Calculated properties

## polar orthorhombic (Pca21) ZrO2 with Sn on 25% of the cation sites, stress-free, one quasi-random Zr24Sn8O64 cell, uniform polarization reversal with the polar and spacer layers swapping roles
r2SCAN+rVV10 results
average displacement of the anions with respect to the cations: 0.417 Å
average dynamical charge per anion along the switching path: -1.89 e

## bare (110)-oriented tungsten surface, reacted SiH2I2 (split into SiH2 (on W) and 2 × I (on W)), coverage 0.88 × 10¹⁴ cm⁻²
r2SCAN on r2SCAN+rVV10 geometries results
remark: other products may be lower
work function Φ of the adsorbate/substrate system: 4.18 eV

## gas-phase reaction Al(CH3CH(CH2)CH3)2(iPr-amd) → Al(CH3CH(CH3)NC(CH3)NCHCH3)(CH3CH(CH2)CH3)2 + CH3, iPr-amd: N,N'-diisopropylacetamidinate
ωB97M(2)//PBE0-D3(BJ) results
remark: not checked against measurements
Δ_rH(298 K): 332.3 kJ/mol

## amorphous MoO3 with 4.1 OH per nm² (a model of molybdenum's native oxide), reaction O-H* + MoO2Cl2 → O-MoO2Cl* + HCl at a full inhibitor layer of butanethiol (bound by BuSH + OH* → C4H9S* + H2O; 4.1 per nm²), less one molecule per cell,, 1.46 nm² cell, gas at 10 Pa
transition-state theory on r2SCAN+rVV10 results
remark: not checked against measurements; one patch of a glass that a learned potential made; with estimated vibrations
log10 of net reaction events per site per second at 250 °C, disregarding competing reactions: 0.9
log10 of net reaction events per site per second at 400 °C, disregarding competing reactions: 0.8
log10 of net reaction events per site per second at 550 °C, disregarding competing reactions: 0.7

## interstitial O at the coincidence interface of tetragonal WSi2(110) with N-terminated TiN(111), most stable site, one solute atom per 0.71 nm², matched at 4:9 surface cells, rotated by 0.2°, TiN strained by 1.2% and 0.4%
DFT (r2SCAN) results
remark: an idealized interface, with no sites tried inside the TiN
nearest Si neighbor distance of the O solute: 1.70 Å
nearest W neighbor distance of the O solute: 2.27 Å
QTAIM charge of the O solute: -1.61 e
Voronoi atomic volume of segregated O: 12.5 Å^3

## fluorinated α-Al2O3(0001), with 15.3 F per nm², reaction Al* + 3 F* + 2 NMe3(g) → Al vacancy + AlF3(NMe3)2(g) at a top Al atom (originally bonded to 3 O and 3 F), 1.37 nm² cell
RPBE//r2SCAN+rVV10 results
remark: not checked against measurements
overall reaction energy per removed atom: 0.56 eV

## OH-terminated amorphous TiO2 (4.1 OH nm⁻²), MoO2Cl2 adsorbed on a full inhibitor layer of butanethiol (bound by BuSH + OH* → C4H9S* + H2O; 2.7 per nm²), slab cell with a surface area of 1.46 nm²
rev-vdW-DF2//r2SCAN+rVV10 results
remark: not checked against measurements; one patch of a glass that a learned potential made
molecular adsorption energy, E(surface + molecule) − E(surface) − E(molecule): -1.12 eV

## gas-phase dissociative ionization e⁻ + SiMe2F(NHSiMe3) → SiMe2(NHSiMe3)⁺ + F + 2 e⁻
B2GP-PLYP-D3(BJ)//ωB97X-D3(BJ) results
remark: not checked against measurements
thermochemical onset at 0 K: 12.26 eV